Calculated properties

Task: estimate the PET-OMAD-S (machine-learned potential) result for As1 Ga6 P4 Sb1 (P3m1).
Answer: formation energy -0.3 eV/atom

Task: estimate the MACE-MPA-0 (machine-learned potential) result for Ag2 Ba1 Cd4 Sr1 Zn2 (Amm2).
Answer: formation energy -0.2 eV/atom

Task: estimate the r2SCAN+SOC result for Sn5Se3Te2 (C2/m) (remark: doubtful: it includes the strain energy of another functional's geometry).
Answer: formation energy -0.3 eV/atom

Q: What does r2SCAN+rVV10 give for Sc2Au4ZnGa (P4/mmm) (remark: doubtful: it includes the strain energy of another functional's geometry)?
A: The formation energy is -0.7 eV/atom.

Q: What does SevenNet-l3i5 (machine-learned potential) give for F1 Li6 O5 P1 (F4̄3m)?
A: The formation energy is -2.3 eV/atom.

Q: What does DFT (PBEsol) give for In7NAs6 (R3m)?
A: The formation energy is -0.1 eV/atom.

Task: estimate the r2SCAN meta-GGA result for Hg2 Mg2 S1 Te3 (R3m).
Answer: formation energy -0.6 eV/atom

Task: estimate the optB88-vdW result for N2 Nb1 Ta1 (Amm2).
Answer: formation energy -1.3 eV/atom